Simulation summary

[PBEsol on r2SCAN geometries] an extra Ru atom in porous organosilicate glass (SiCOH) with two methyl groups to three Si, Fermi level at mid-gap (remark: not checked against measurements; the glass is a bond-switching model): stable charge state q = 0.00 e
[RPBE on rescaled r2SCAN geometries] MoP in P-6m2, hexagonal, cleavage along the (0001) plane, isostructural with WC, split between atomic planes initially 1.59 Å apart, exposing P on one face and Mo on the opposite face (remark: not checked against measurements): ideal work of separation to form two surfaces relaxed with (1×1) periodicity = 5.13 J/m2, unrelaxed cleavage energy (total for both faces) = 5.51 J/m2, maximum traction under rigid separation (estimated at the r2SCAN peak-traction opening) = 43.4 GPa
[harmonic transition-state theory on optB88-vdW//rev-vdW-DF2] decomposition of SiHCl* into SiCl* and H* over Ni/Si-terminated NiSi(010) (lattice constants ordered b < a < c) (remark: the same calculation in rev-vdW-DF2 missed its lab check on barriers; the saddle has no imaginary mode on a rigid slab): 200 °C forward rate constant, log10(k/s⁻¹) = 10.0, 300 °C forward rate constant, log10(k/s⁻¹) = 10.5, 400 °C forward rate constant, log10(k/s⁻¹) = 10.9, base-10 logarithm of the per-site reverse rate constant in s⁻¹ at 300 °C and unit coverages = 7.7
[B2GP-PLYP-D3(BJ)//ωB97X-D3(BJ)] gas-phase dissociation MoO2(NEtMe) → MoO2 + NEtMe (remark: not checked against measurements): D_0 = 4.02 eV
[RPBE//r2SCAN+rVV10] diamond(111), with one H on each top C atom, reaction C-H* + HfCl4 → C-HfCl3* + HCl (ligand exchange on a hydrogen-ended surface), 0.88 nm² cell (remark: not checked against measurements): barrier height referenced to the adsorbed state = 4.51 eV, energy of the transition state above the separated reactants = 4.72 eV, E_a,rev (from adsorbed products) = 1.44 eV, E_a,overall incl. desorption (largest energy increase from any state to a later one) = 4.72 eV
[HSE06 on r2SCAN+rVV10 geometries] anatase TiO2 with 1 Y for Ti and 1 interstitial H in 16 formula units, lowest arrangement found, stress-free, space group Pm (remark: not checked against measurements): computed band-gap energy = 3.7 eV
[transition-state theory on r2SCAN+rVV10] bare silicon (001) wafer surface, 2×1 reconstructed, reaction Ge2H6(g) → Ge2H5* + H* (dissociative adsorption) at neighbouring atoms of two dimers in one row (bare Ge and bare Ge), cell cross-section 2.36 nm² parallel to the surface (remark: this method missed its lab check on barriers): log10 of the rate coefficient in s⁻¹ for crossing the barrier out of the adsorbed state at 800 °C = 10.5, log10 of the rate coefficient in s⁻¹ for crossing the barrier out of the adsorbed state at 1000 °C = 10.7
[LAK + Boltzmann transport] face-centered cubic Rh(100) with a 0.75 ML homoepitaxial adlayer of randomly occupied lattice sites, mean over 2 configurations, 116 Å² surface unit cell (remark: the same calculation in r2SCAN missed its lab check): drift-momentum loss fraction 1 − p on electron scattering (specular = 0) = 0.872, excess resistivity × film thickness per surface, thick-film limit = 5.75 μΩ cm nm
[rev-vdW-DF2 on r2SCAN+rVV10 geometries] one Ag adatom on unsupported graphene with a double vacancy whose 4 dangling bonds are each capped by one H (remark: the same calculation in r2SCAN+rVV10 missed its lab check): binding energy at the most stable site, relative to the free atom (positive = bound) = 0.35 eV, energy of the transition state for crossing the sheet, with the free atom as zero = 2.07 eV, energy change from an adatom on the pristine sheet to the most stable site = -0.18 eV, transition-state energy of through-layer migration, adatom on the pristine layer as reference = 2.24 eV
[r2SCAN+rVV10] hydroxylated alpha-phase Al2O3 (0001) with 15.3 × 10¹⁴ bridging OH groups per cm², I atom (bonded to Zr; accepting 2 H bonds from O; one of 4 alike) of intact adsorbed ZrI4, at a coverage of 0.73/nm²: iodine–zirconium bond length = 2.91 Å, d_min(H···A) for H-bonds accepted from O = 2.65 Å, z coordinate relative to the highest non-hydrogen atom of the slab without adsorbate = 3.0 Å
[r²SCAN] polar orthorhombic Hf0.5Zr0.5O2 (space group 29) with cation-site La at 6.25% and compensating O vacancies on 1.56% of the O sublattice, (001) film, -2% epitaxial strain, one Hf15Zr15La2O63 SQS supercell (remark: not checked against measurements): a = 5.192 Å, lattice parameter b = 4.976 Å, unit-cell parameter c = 5.193 Å
[HSE06 on r2SCAN geometries] low-density non-crystalline InGaZnO4 (mass density 5.53 g/cm³), Ga atom (bonded to 5 O; to 4 O without the defect; 3.00 Å from the defect) at interstitial H (charge -1; as a hydroxyl; nearest metals Ga at 2.3 Å, Zn at 2.6 Å, In at 2.8 Å, In at 2.8 Å and Zn at 2.9 Å) (remark: such values missed their lab check; a learned potential made the glass; it may ionize in a larger cell; metals trap two of the electrons, and in HSE06 such forms are almost never as stable as charge +1; includes a lasting rearrangement of the glass): quadrupole interaction constant C_Q of the ⁷¹Ga nucleus = -18.4 MHz
[harmonic transition-state theory on optB88-vdW//rev-vdW-DF2] surface reaction O2(ad) → 2 O(ad) on Ir(111) with coadsorbed acetylacetonate (acac) at 3.1 nm⁻², 1.61 nm² cell, acac: acetylacetonate (remark: the same calculation in rev-vdW-DF2 missed its lab check on clean surfaces' barriers; the layer rearranges into a lower form than its reference; the layer has a lower arrangement that the search missed; the barrier may be far too high, as the path may not begin at the reactant's lowest pose; counts from the reactant's rearranged layer; the top may be too high, as its layer is in a higher form than the reactant's; the search may have missed a lower arrangement of the layer): base-10 logarithm of the per-site reverse rate constant in s⁻¹ at 300 °C and unit coverages = -8.5
[BEEF-vdW on rescaled rev-vdW-DF2 geometries] TaSi2(10-12) slab with one B atom substituted at the Ta site 0.8 Å below its Si-terminated surface, off-site relaxation of B (remark: the same calculation in rev-vdW-DF2 missed its lab check on pure metals; a host atom moved far off its site; metastable, as the impurity lies lower away from the site; reference state: metastable, as the impurity lies lower away from the site): segregation energy relative to the equivalent site 4.2 Å below the surface (negative if this site is favored) = -1.69 eV
[HSE06 ΔSCF on r2SCAN+rVV10 geometries] aminated monoclinic HfO2(001), with 3.8 bridging NH2 and 3.8 bridging OH per nm², C atom (in C5H7O2; bonded to H and 2 C) of reacted acetylacetone (enol) (split into C5H7O2 (on Hf) and H (on N)), coverage 0.95 per nm² (remark: not checked against measurements; the surface is metastable, as it has a lower form; other products may be lower): C 1s core-level shift (CLS) referenced to the C with H and 2 C as bonded neighbors in an isolated Hacac molecule = -0.77 eV
[HSE06-D3//r2SCAN+rVV10] AlCl3 adsorbed on the β-Si3N4(0001) surface bearing 6.0 Cl and 6.0 NH groups per nm², associative (non-dissociative) adsorption at 0.67 nm⁻² (remark: not checked against measurements): adsorption energy with respect to 1/2 Al2Cl6(g) = 0.10 eV
[RPBE ΔSCF on r2SCAN+rVV10 geometries] clean CoSi2(111) surface with Si–Co–Si trilayer termination, O atom (bonded to H and C, and to Si of the surface) of intact adsorbed EtOH, at a coverage of 0.91/nm² (remark: its lab check passed, but had no case like this): O 1s BE (vs. E_F, one-point calibration to experiment) = 534.10 eV
[optB88-vdW//rev-vdW-DF2] cleavage of oxygen from surface-bound OSiO, with SiO and O both staying adsorbed, on θ-CuAl2(001) terminated by aluminum (remark: the same calculation in rev-vdW-DF2 missed its lab check; the surface itself rearranges): forward barrier E_a,fwd, referenced to the adsorbed reactant = 0.67 eV
[rev-vdW-DF2] SiBr4 adsorbed on bare TiN(100), coverage 0.86 per nm², reacted: split into SiBr3 (on Ti) and Br (on Ti), 1 Br-Si bond opened (remark: the same calculation in r2SCAN+rVV10 missed its lab check; other products may be lower): reactive adsorption energy from the gas (negative if exothermic) = -2.78 eV
[rev-vdW-DF2] CH3N(CH2)CH2CH(CH3)O* dissociation to CH3CH(O)CH2N(CH2)CH2* + H* on Ni-terminated δ-Ni2Si(100) (cell axes ordered b < a < c): r(C···H) of the scissile bond in the transition structure = 1.70 Å, magnitude of the TS imaginary frequency with the slab atoms held fixed = 842 cm⁻¹, q_Bader(ads) at the TS = -0.85 e, zero-point energy correction to the forward activation energy = -0.17 eV
[scalar-relativistic r2SCAN] isolated Be⁰–Rh⁰ atom pair, lowest electronic state found, head-on collision, vs. center-of-mass energy (remark: not checked against measurements): distance of closest approach r_0 at E = 1000 eV = 0.3559 Å, distance of closest approach r_0 at E = 3000 eV = 0.2181 Å
[r2SCAN+rVV10] trigonal Te, Ti_i defect (remark: the spin is unsure; a lower state may be missing; this charge state isn't settled): local magnetic moment on the Ti atom in charge state +3, within its PAW sphere = 0.64 Bohr magnetons, local magnetic moment on the Ti atom in charge state +1, within its PAW sphere = 0.67 Bohr magnetons
[HSE] interstitial hydrogen in amorphous indium zinc oxide (In:Zn = 5:1), 174-atom supercell, sample 7 (remark: a learned potential made the glass; the activation energy is too high, to judge by measurements): percolation threshold energy for long-range hopping above the most stable site, charge state +1 = 1.35 eV
[r²SCAN] amorphous In-Ga-Zn-O (In:Ga:Zn = 3:1:1), In atom (bonded to 6 O; to 5 O without the defect; 2.70 Å from the defect) at interstitial H (charge -1; as H on metal; nearest metals Zn at 1.6 Å, Zn at 1.7 Å, In at 2.6 Å, In at 2.7 Å and In at 3.5 Å) (remark: such values missed their lab check, which had only other elements; a learned potential made the glass; usually not the lowest form at this charge; includes a lasting rearrangement of the glass): indium-115 quadrupolar coupling C_Q = -266 MHz, EFG tensor asymmetry = 0.78